LAK on r2SCAN geometries gives an O atom (bonded to 1 In, 1 Ga and 1 Zn; to 2 In, 1 Ga and 1 Zn without the defect; 2.68 Å from the defect) at interstitial H (charge -1; as a hydroxyl; nearest metals Ga at 2.5 Å, Zn at 2.5 Å, Ga at 2.9 Å, Zn at 2.9 Å and Zn at 3.2 Å) in low-density a-InGaZnO₄ (ρ = 4.75 g/cm³) (remark: such values missed their lab check; a learned potential made the glass; metals trap two of the electrons, and in HSE06 such forms are almost never as stable as charge +1; includes a lasting rearrangement of the glass) a quadrupole coupling C_Q of ¹⁷O of 4.52 MHz. r2SCAN gives an O atom (bonded to 2 Ga and 1 Zn; 3.14 Å from the defect) at an O vacancy (charge 0; the missing O was bonded to 3 Ga; nearest metals Ga at 1.5 Å, Ga at 1.9 Å, Ga at 2.5 Å, Ga at 3.1 Å and Ga at 3.5 Å) in a-GaZnO (Ga:Zn = 5:1) (remark: such values missed their lab check; a learned potential made the glass) a quadrupole coupling C_Q of ¹⁷O of 2.09 MHz and a field-gradient asymmetry η of 0.84. r2SCAN gives an O atom (bonded to 2 In, 1 Ga and 1 Zn at 1.88 to 2.31 Å) in a-In–Ga–Zn–O with cation ratio In:Ga:Zn = 4:2:3 (quenched sample no. 3, free of defects) (remark: such values missed their lab check; a learned potential made the glass) a quadrupole coupling C_Q of ¹⁷O of 2.54 MHz and a field-gradient asymmetry η of 0.27. LAK on r2SCAN geometries gives an O atom (bonded to 4 In; 2.47 Å from the defect) at interstitial H (charge +1; as a hydroxyl; nearest metals In at 2.4 Å, In at 2.7 Å, In at 2.8 Å, In at 2.9 Å and In at 3.3 Å) in a-InZnO (In:Zn = 2:1) (remark: such values missed their lab check; a learned potential made the glass; the sign means little, as η is near 1) a quadrupole coupling C_Q of ¹⁷O of 1.75 MHz. LAK on r2SCAN geometries predicts that an O atom (bonded to 3 In; 3.07 Å from the defect) at an O vacancy holding two H (charge 0; as two H on metals; the missing O was bonded to 2 In, 1 Ga and 1 Zn; nearest metals Zn at 1.9 Å, Ga at 2.1 Å, In at 2.5 Å, In at 3.1 Å and In at 3.6 Å) in a-In–Ga–Zn–O with cation ratio In:Ga:Zn = 3:2:1 (remark: such values missed their lab check; a learned potential made the glass) has a quadrupole coupling C_Q of ¹⁷O of 4.21 MHz. r2SCAN gives an O atom (bonded to 1 In and 2 Ga at 1.82 to 2.06 Å) in amorphous In-Ga-Zn oxide (In:Ga:Zn = 1:4:1) (defect-free, quenched sample 2) (remark: such values missed their lab check; a learned potential made the glass; the sign means little, as η is near 1) a quadrupole coupling C_Q of ¹⁷O of 4.66 MHz and a field-gradient asymmetry η of 0.94. LAK on r2SCAN geometries predicts that an O atom (bonded to 3 Ga; 2.22 Å from the defect) at an O vacancy (charge +2; the missing O was bonded to 4 Ga; nearest metals Ga at 2.1 Å, Ga at 2.1 Å, Ga at 2.1 Å, Ga at 2.2 Å and Ga at 3.3 Å) in a-InGaO (In:Ga = 1:2) (remark: such values missed their lab check; a learned potential made the glass) has a quadrupole coupling C_Q of ¹⁷O of 5.40 MHz. r2SCAN predicts that an O atom (bonded to 1 In and 2 Ga; 3.76 Å from the defect) at interstitial H (charge -1; as a hydroxyl; nearest metals Ga at 2.4 Å, In at 2.6 Å, In at 2.6 Å, Ga at 2.8 Å and In at 2.9 Å) in amorphous In-Ga oxide (In:Ga = 2:1) (remark: such values missed their lab check; a learned potential made the glass; metals trap two of the electrons, and in HSE06 such forms are almost never as stable as charge +1) has a quadrupole coupling C_Q of ¹⁷O of 5.41 MHz and a field-gradient asymmetry η of 0.17. r2SCAN predicts that an O atom (bonded to 2 Ga and 1 Zn at 1.85 to 1.92 Å) in a-In–Ga–Zn–O with cation ratio In:Ga:Zn = 1:1:4 (quenched sample no. 1, free of defects) (remark: such values missed their lab check; a learned potential made the glass) has a quadrupole coupling C_Q of ¹⁷O of 5.58 MHz and a field-gradient asymmetry η of 0.30. r2SCAN gives an O atom (bonded to 4 In; 2.74 Å from the defect) at an O vacancy (charge 0; the missing O was bonded to 4 In; nearest metals In at 1.6 Å, In at 2.0 Å, In at 2.2 Å, In at 2.6 Å and Ga at 3.7 Å) in a-In–Ga–Zn–O with cation ratio In:Ga:Zn = 4:1:1 (remark: such values missed their lab check; a learned potential made the glass; it may ionize in a larger cell; the sign means little, as η is near 1) a quadrupole coupling C_Q of ¹⁷O of -3.35 MHz and a field-gradient asymmetry η of 0.98. HSE06 on r2SCAN geometries predicts that an O atom (bonded to 2 In and 1 Ga; to 3 In and 1 Ga without the defect; 2.19 Å from the defect) at an O vacancy (charge +2; the missing O was bonded to 2 In and 1 Ga; nearest metals In at 2.2 Å, In at 2.2 Å, Ga at 2.3 Å, Ga at 3.5 Å and Ga at 3.5 Å) in a-InGaO (In:Ga = 1:1) (remark: such values missed their lab check; a learned potential made the glass) has a quadrupole coupling C_Q of ¹⁷O of 5.59 MHz. HSE06 on r2SCAN geometries predicts that an O atom (of a hydroxyl; neighbours In at 2.19 Å (which has 6 O), In at 2.29 Å (6 O), In at 2.33 Å (6 O); H at 0.992 Å; 0.99 Å from the defect) at interstitial H (charge +1; as a hydroxyl; nearest metals In at 2.7 Å, In at 2.8 Å, In at 2.8 Å, In at 3.0 Å and In at 3.0 Å) in amorphous In-Ga oxide (In:Ga = 3:1) (remark: such values missed their lab check; a learned potential made the glass; includes a lasting rearrangement of the glass) has a quadrupole coupling C_Q of ¹⁷O of -4.79 MHz and a field-gradient asymmetry η of 0.10. HSE06 on r2SCAN geometries gives an O atom (bonded to 2 Ga and 1 Zn at 1.84 to 2.01 Å) in a-In–Ga–Zn–O with cation ratio In:Ga:Zn = 1:3:2 (quenched sample no. 1, free of defects) (remark: such values missed their lab check; a learned potential made the glass) a quadrupole coupling C_Q of ¹⁷O of 6.44 MHz. LAK on r2SCAN geometries gives an O atom (bonded to 3 Ga at 1.85 to 1.90 Å) (the lower in coupling of 2 such) in amorphous Ga2O3 (defect-free, quenched sample 3) (remark: such values missed their lab check; a learned potential made the glass) a quadrupole coupling C_Q of ¹⁷O of 4.21 MHz. LAK on r2SCAN geometries gives an O atom (bonded to 1 In, 1 Ga and 1 Zn; to 1 In, 2 Ga and 1 Zn without the defect; 4.00 Å from the defect) at interstitial H (charge -1; as a hydroxyl; nearest metals Ga at 2.4 Å, In at 2.6 Å, In at 2.7 Å, In at 3.2 Å and In at 3.2 Å) in a-In–Ga–Zn–O with cation ratio In:Ga:Zn = 2:2:1 (remark: such values missed their lab check; a learned potential made the glass; metals trap two of the electrons, and in HSE06 such forms are almost never as stable as charge +1; includes a lasting rearrangement of the glass) a quadrupole coupling C_Q of ¹⁷O of -3.95 MHz. HSE06 on r2SCAN geometries gives an O atom (bonded to 1 In, 1 Ga and 2 Zn at 1.83 to 2.19 Å) in a-In–Ga–Zn–O with cation ratio In:Ga:Zn = 2:1:1 (quenched sample no. 4, free of defects) (remark: such values missed their lab check; a learned potential made the glass) a quadrupole coupling C_Q of ¹⁷O of -1.00 MHz. LAK on r2SCAN geometries predicts that an O atom (bonded to 3 In and 1 Zn; 2.93 Å from the defect) at an O vacancy holding two H (charge 0; as two H on metals; the missing O was bonded to 3 In and 1 Ga; nearest metals Ga at 1.8 Å, In at 2.3 Å, In at 2.7 Å, In at 2.7 Å and In at 3.4 Å) in amorphous In-Ga-Zn oxide (In:Ga:Zn = 3:1:1) (remark: such values missed their lab check; a learned potential made the glass) has a quadrupole coupling C_Q of ¹⁷O of 1.74 MHz. LAK on r2SCAN geometries gives an O atom (bonded to 1 In and 2 Zn at 1.90 to 2.05 Å) in a-In–Ga–Zn–O with cation ratio In:Ga:Zn = 1:2:1 (quenched sample no. 1, free of defects) (remark: such values missed their lab check; a learned potential made the glass) a quadrupole coupling C_Q of ¹⁷O of 3.48 MHz.